Computed values

r²SCAN run on a Ga dangling bond (backed by two As and one O) with Si in place of the Ga near the interface of Al2O3 on Ga-terminated GaAs(001), 0.5 Å into the GaAs from interface 2, the lower cation-terminated (001) face of GaAs against Al2O3 (remark: one site in one model; one charge is only metastable; includes a wider rearrangement of the stack; the same calculation in HSE06 missed its lab check) finished: thermodynamic charge transition level ε(0/-1) referenced to the GaAs valence band maximum = 2.04 eV, thermodynamic charge transition level ε(-1/-2) referenced to the GaAs valence band maximum = 1.10 eV
HISS run on near-interface H interstitial at HfO2 on GaAs(110), 6.2 Å into the GaAs from interface 2, the lower (110) face of GaAs against HfO2, bonded to 1 As + 1 Ga at charge +1, bonded to 1 Ga at charge -1 (remark: one site in one model; its depth differs with its charge; the same calculation in HSE06 missed its lab check) finished: thermodynamic charge transition level ε(+1/-1) referenced to the GaAs valence band maximum = 1.03 eV